Calculated properties

[r²SCAN] orthorhombic Al3Ga2PAs4 (space group Imm2), neutral Ga vacancy (next to 4 As), relative to the pure elements, supercell of 30 atoms: defect formation enthalpy ΔH_f = 4.24 eV
[LDA] Sc5Ge2Te2 (space group Cmce), neutral Te vacancy, 36-atom cell, from the pure elements (remark: doubtful: it includes the strain energy of another functional's geometry): defect formation enthalpy ΔH_f = 4.39 eV
[HSE06] orthorhombic IrMg4Ca (space group Pmma), neutral Ir vacancy, relative to the pure elements, supercell of 24 atoms (remark: doubtful: it includes the strain energy of another functional's geometry): defect formation enthalpy ΔH_f = 1.82 eV
[SOGGA] Y2ZnAl (space group P4/mmm), neutral Y vacancy, 32-atom cell, from the pure elements (remark: doubtful: it includes the strain energy of another functional's geometry): defect formation enthalpy ΔH_f = 2.72 eV